Calculated properties

compound & case & theory & remark & result \\
\hline
Be-Si co-doped wurtzite GaN with 4.17% Be and 4.17% Si on the cation sites & σ = 0, monodomain, single SQS configuration, Ga44Be2Si2N48 & PBEsol & the same calculation in r2SCAN+rVV10 missed its lab check & piezoelectric strain coefficient d33 2.5 pm/V; piezoelectric strain coefficient d31 -1.3 pm/V; piezoelectric strain coefficient d15 -2.9 pm/V; thin-film piezoelectric coefficient d33,f along c, substrate-clamped 1.86 pm/V \\
Pr-substituted polar orthorhombic ZrO2 with Pr on 12.5% of cation sites and 3.12% of the O sites vacant to compensate it & zero stress, single Zr28Pr4O62 SQS, single domain, axis 1 ∥ long axis, axis 3 ∥ P (fluorite reference) & r2SCAN+rVV10 & not checked against measurements; the polar phase is strongly distorted & piezoelectric strain coefficient d33 0.0 pm/V; piezoelectric strain coefficient d31 0.8 pm/V; piezoelectric strain coefficient d32 -1.8 pm/V; piezoelectric strain coefficient d15 3.8 pm/V; piezoelectric strain coefficient d24 12.1 pm/V; thin-film piezoelectric coefficient d33,f along c, substrate-clamped -0.49 pm/V \\
As-doped wurtzite AlN (2.08% anion substitution) & fully relaxed Al48N47As supercell, single-domain & r2SCAN+rVV10 & this method missed its lab check & piezoelectric strain coefficient d33 5.3 pm/V; piezoelectric strain coefficient d31 -2.1 pm/V; piezoelectric strain coefficient d15 -2.6 pm/V; thin-film piezoelectric coefficient d33,f along c, substrate-clamped 4.09 pm/V \\
w-ZnO with 8.33% In and 4.17% compensating vacancies on the cation sublattice & σ = 0, monodomain, single SQS configuration, Zn42In4O48 & LDA & the same calculation in r2SCAN+rVV10 missed its lab check & piezoelectric strain coefficient d33 25.1 pm/V; piezoelectric strain coefficient d31 -9.9 pm/V; piezoelectric strain coefficient d15 -13.0 pm/V; thin-film piezoelectric coefficient d33,f along c, substrate-clamped 12.95 pm/V \\
Y,Ge-codoped polar orthorhombic (Pca2_1) HfO2 with Y on 12.5% and Ge on 6.25% of the cation sites and compensating vacancies on 3.12% of the O sites & zero stress, single Hf26Y4Ge2O62 SQS, single domain, axis 1 ∥ long axis, axis 3 ∥ P (fluorite reference) & LDA & not checked against measurements; functionals disagree widely & piezoelectric strain coefficient d33 -5.7 pm/V; thin-film piezoelectric coefficient d33,f along c, substrate-clamped -6.07 pm/V \\
polar orthorhombic (Pca21) ZrO2 with Zn on 6.25% of the cation sites and Mo on 6.25% of the cation sites & stress-free, one quasi-random Zr28Zn2Mo2O64 cell, single domain, axis 1 the long one and 3 along the polarization as counted from fluorite & HSE06 & not checked against measurements & piezoelectric strain coefficient d33 -2.5 pm/V; piezoelectric strain coefficient d31 -12.3 pm/V; piezoelectric strain coefficient d32 -3.5 pm/V; piezoelectric strain coefficient d15 -8.4 pm/V; piezoelectric strain coefficient d24 8.3 pm/V; thin-film piezoelectric coefficient d33,f along c, substrate-clamped -5.43 pm/V \\
polar orthorhombic (Pca21) Hf0.25Zr0.75O2 with Ga on 12.5% of the cation sites and compensating vacancies on 3.12% of the O sites & stress-free, one quasi-random Zr21Hf7Ga4O62 cell, single domain, axis 1 the long one and 3 along the polarization as counted from fluorite & LDA & not checked against measurements; the polar phase is strongly distorted; uncertain, as one strain is very soft & piezoelectric strain coefficient d33 -7.4 pm/V; piezoelectric strain coefficient d31 39.0 pm/V; piezoelectric strain coefficient d32 -23.0 pm/V; piezoelectric strain coefficient d15 0.9 pm/V; piezoelectric strain coefficient d24 56.5 pm/V \\
Sr/Mo co-substituted Pca2₁ HfO2 (Sr on 6.25% of cation sites, Mo on 6.25% of cation sites) & zero stress, single Hf28Sr2Mo2O64 SQS, single domain, axis 1 ∥ long axis, axis 3 ∥ P (fluorite reference) & r2SCAN+rVV10 & not checked against measurements; uncertain, as one strain is very soft & piezoelectric strain coefficient d33 -2.9 pm/V; piezoelectric strain coefficient d31 -6.2 pm/V; piezoelectric strain coefficient d32 -1.8 pm/V; piezoelectric strain coefficient d15 -3.6 pm/V; piezoelectric strain coefficient d24 8.5 pm/V \\